{"formula": "In2NSb(11-20)", "sg": "R3m", "case": "5.8 Å film", "xc": "PBEsol", "work function [eV]": 4.5}
{"formula": "Pt2Mo-type VNi2", "sg": "Immm", "case": "(100) surface, 6.2 Å film", "xc": "PBEsol", "work function [eV]": 4.5}
{"formula": "Ru2Si2Y(100)", "sg": "I4/mmm", "case": "4.1 Å film", "xc": "r²SCAN", "work function [eV]": 4.4}
{"formula": "L12 GaNi3(111)", "case": "8.1 Å film", "xc": "PBE+D2", "work function [eV]": 4.8}
{"formula": "PtSTe(11-20)", "sg": "P3m1", "case": "9.6 Å film", "xc": "PBE+rVV10L", "work function [eV]": 5.0}
{"formula": "N2TaW(100)", "sg": "Imm2", "case": "5.8 Å film", "xc": "PBE", "work function [eV]": 4.5}
{"formula": "AuPdZn2(110)", "sg": "Fm-3m", "case": "6.6 Å film", "xc": "PBE", "work function [eV]": 4.7}
{"formula": "Cu2Sb-type AlGeMn(100)", "case": "7.7 Å film", "xc": "PBEsol", "work function [eV]": 4.6}
{"formula": "C54-Si2Ti(010)", "case": "8.2 Å film", "xc": "PBE", "work function [eV]": 4.5, "measured": "Si2Ti (Fddd): work function 3.95 eV"}
{"formula": "NbP4Ta(010)", "sg": "Cm", "case": "8.1 Å film", "xc": "PBE", "work function [eV]": 4.3}
{"formula": "CNNbTa(11-20)", "sg": "P3m1", "case": "6.0 Å film", "xc": "LDA", "work function [eV]": 3.9}
{"formula": "Ag2Au(0001)", "sg": "P-3m1", "case": "14.5 Å film", "xc": "r²SCAN", "work function [eV]": 4.6}
{"formula": "CaGa2", "sg": "P63/mmc", "case": "(10-10) surface, 15.7 Å film", "xc": "LDA", "work function [eV]": 4.6}
{"formula": "RuNiGe2", "sg": "P4/mmm", "case": "(110) surface, 8.6 Å film", "xc": "PBE", "work function [eV]": 4.6}
{"formula": "Co3Ni2Si10(100)", "sg": "C2/m", "case": "10.9 Å film", "xc": "LDA", "work function [eV]": 5.1}
{"formula": "L12-ordered Au3Cu(111)", "case": "6.9 Å film", "xc": "SCAN", "work function [eV]": 5.3}